First-principles data

formula  symmetry  case  functional  remark  result
fluorinated monoclinic ZrO2(-111), with 18.0 F per nm²  -  etch step *ZrF5 + HF(g) → *ZrF5-F + H (on 1 O) (HF splitting its H-F bond), simulation cell of 1.33 nm²  HSE06-D3(BJ)//r2SCAN+rVV10  not checked against measurements; the surface is metastable, as it has a lower form  adsorption energy before reaction (negative if bound) -0.67 eV
the gas-phase reaction PH2(NEtMe) → PH + HNEtMe  -  -  CCSD(T)//PBE0-D3(BJ)  not checked against measurements; the products need a change of spin  activation enthalpy at 298 K (one step) 212.1 kJ/mol
clean Mo(110) surface  -  bis(ethylbenzene)molybdenum adsorbed on a full inhibitor layer of bis(dimethylamino)dimethylsilane (bound by SiMe2(NMe2)2 → SiC6H17N2* + ½ H2; 2.0 per nm²), less one molecule per cell,, A = 1.54 nm² per cell  r2SCAN+rVV10  -  shortest distance from the molecule's Mo to the surface's Mo 2.39 Å; height of the precursor's Mo above the undisturbed layer's top heavy atom -2.8 Å; net Bader charge of the adsorbed molecule -0.47 e
SiH2Cl2 on the fluorinated (111) surface of bixbyite In2O3 carrying 3.4 bridging F atoms per nm²  -  adsorbed as the whole molecule, 0.56 per square nanometre  r2SCAN+rVV10  partly dissociated, with a bond stretched by over 18%; at best metastable, as a reacted form is lower in r2SCAN+rVV10; a bond of the surface opens  net Bader charge on the adsorbate 0.21 e; vacuum level shift on adsorption -0.07 eV
gas-phase reaction Ti(MeCp)(NEt2)3 → Ti(MeCp)(NEt2)2 + NEt2  -  -  a collision-limit estimate on r2SCAN-D4//PBE0-D3(BJ)  not checked against measurements  log10 of an upper bound on the high-pressure rate constant in s⁻¹ (200 °C) -6.4; log10 of an upper bound on the high-pressure rate constant in s⁻¹ (300 °C) -1.6; log10 of an upper bound on the high-pressure rate constant in s⁻¹ (400 °C) 1.8
Si site occupied by Al in a stack of amorphous SiO2 between two Ru(0001) contacts with an extra 1.1 O per nm²  -  distance to the outermost electrode plane 8.4 Å, interface 1, in am-SiO2, coordination 4 O, sheet density 10.5×10¹³ cm⁻²  r2SCAN  one site in one model  charge state at the electrode's Fermi level -1 e; number of Bader electrons that the electrode gains from the defect -0.55; Bader charge of the Al atom 2.60 e; length of the Al atom's shortest bond, to O 1.73 Å
antiparallel bilayer of WSe2 in AbA BaB stacking  -  site order: bottom to top, uppercase = anion  HSE06 on r2SCAN+rVV10 geometries  not checked against measurements  calculated band gap 1.93 eV
4H-SiC  P63mc  P on Si's site next to interstitial C, 4H polytype, charge -1, on the Si site with 4 C at 1.89 to 1.90 Å, atom: P with 4 C at 1.62 to 1.83 Å, part of the defect  HSE06 ΔSCF on r2SCAN geometries  such values missed their lab check, which had only other elements  core-level P 2p binding-energy shift (relative to P on Si's site at charge +1) -2.07 eV
surface reaction CCHCHCHO_ads → CCHCHCO_ads + H_ads on single-crystal Ru(10-11)  -  -  rev-vdW-DF2  this method missed its lab check  activation barrier from the adsorbed reactant 0.31 eV
ζ-niobia  -  Ru_Nb defect  DD-RSH-CAM  -  distance from the Ru atom to its nearest neighbour, O (charge +3) 1.66 Å; displacement of the Ru atom from the lattice site (charge +3) 0.23 Å; distance from the Ru atom to its nearest neighbour, O (charge +2) 1.80 Å; displacement of the Ru atom from the lattice site (charge +2) 0.30 Å; distance from the Ru atom to its nearest neighbour, O (charge +1) 1.85 Å; displacement of the Ru atom from the lattice site (charge +1) 0.21 Å
amorphous In-Zn oxide (In:Zn = 1:3)  -  Zn atom (bonded to 4 O at 1.99 to 2.03 Å), defect-free, quenched sample 4  r2SCAN with semicore states  such values missed their lab check; a learned potential made the glass  quadrupole coupling C_Q of ⁶⁷Zn -12.5 MHz
amorphous InGaZnO4 (cooled at 3 K/ps)  -  O atom (bonded to 2 Ga and 2 Zn; 3.01 Å from the defect) at an O vacancy (charge 0; the missing O was bonded to 1 In and 2 Ga; nearest metals Ga at 1.5 Å, Ga at 1.7 Å, In at 2.4 Å, In at 3.2 Å and Ga at 3.6 Å)  r2SCAN  such values missed their lab check; a learned potential made the glass  quadrupole coupling C_Q of ¹⁷O -2.58 MHz; field-gradient asymmetry η 0.12